Simulation summary

According to TPSS, cubic KFe2S6 [Fd-3m, cubic] (remark: not the ground state) has a magnetic moment per atom of 0.45 μB/atom.
At the GGA-PBE level, orthorhombic Cr2OSeBr2 [Pmm2, orthorhombic] shows a magnetic moment per atom of 1.00 μB/atom.
According to GGA-PBEsol, tetragonal Pb2FeNbO6 [P4/mmm, tetragonal] has a magnetic moment per atom of 0.38 μB/atom.
According to DFT-LDA, monoclinic Zr3VS8 [P2/m, monoclinic] has a magnetic moment per atom of 0.08 μB/atom.
At the r2SCAN+rVV10 level, rhombohedral ferric bromide [R-3, rhombohedral] shows a magnetic moment per atom of 0.00 μB/atom.
At the vdW-DF level, KLaCo2O6 [P4/mmm] shows a magnetic moment per atom of 0.46 μB/atom.
At the r²SCAN level, tetragonal Ru2Ge3 [I4/mmm, tetragonal] shows a magnetic moment per atom of 0.26 μB/atom.
According to GGA-PBEsol, rhombohedral titanium borate [R-3c, rhombohedral] (on the lattice of LuBO3) has a magnetic moment per atom of 0.20 μB/atom.